Computed values

- Ga$_{4}$Nb$_{2}$Ti in I4/mmm, #139, titanium-site tungsten, 1 in 4: mBEEF density of states within about 0.4 eV of the Fermi energy 0.457 states/eV per atom
- B20 NiSi in P2$_{1}$3, #198: LDA density of states within about 0.4 eV of the Fermi energy 0.358 states/eV per atom
- Cu$_{2}$Ba$_{4}$O$_{4}$IClBr$_{2}$ in Amm2, #38: mTASK density of states within about 0.4 eV of the Fermi energy 0.129 states/eV per atom
- six-layer hexagonal RuBaO$_{3}$: BEEF-vdW density of states within about 0.4 eV of the Fermi energy 0.681 states/eV per atom
- Ge8Si5C3 in Cm, P substituting for Si (site 1 of 5), 1 in 15: BEEF-vdW density of states within about 0.4 eV of the Fermi energy 0.159 states/eV per atom
- RhRuZr$_{2}$ in Amm2, #38: r²SCAN+rVV10 density of states within about 0.4 eV of the Fermi energy 0.483 states/eV per atom
- pyrite-type PdSe$_{2}$, palladium-site nickel, 1 in 8: r²SCAN density of states within about 0.4 eV of the Fermi energy 0.569 states/eV per atom
- Hägg carbide chi-Fe$_{5}$C$_{2}$: PBEsol density of states within about 0.4 eV of the Fermi energy 0.943 states/eV per atom, spin polarization around the Fermi energy -11.22 %, max. atomic spin moment m$_{s}$ 1.947 μ_B